1. rhombohedral Cd1 F6 Rh1 [#148]: DFT-r2SCAN average electron effective mass 14.00 mₑ
2. monoclinic Cs4 Fe1 O5 Rb2 Zn1 [#8]: r2SCAN+U average electron effective mass 0.45 mₑ
3. Cs2MgNp2Se6 [C2/m]: r2SCAN+rVV10 average electron effective mass 32.00 mₑ
4. Sr2ZnO2IBr [I4mm]: r2SCAN+rVV10 average electron effective mass 0.41 mₑ
5. Mg2Si [Fm-3m]: DFT-r2SCAN average electron effective mass 0.29 mₑ [observed: electron mass 0.46 m_e]
6. trigonal Cl4 I3 Nb3 Se1 [#156]: r2SCAN+rVV10 average electron effective mass 2.50 mₑ
7. rhombohedral Cs3 S8 Sc3 Ti1 [#166]: r2SCAN+rVV10 average electron effective mass 1.20 mₑ
8. C8H16CuIN4S2 [C2/c]: r2SCAN+rVV10 average electron effective mass 2.90 mₑ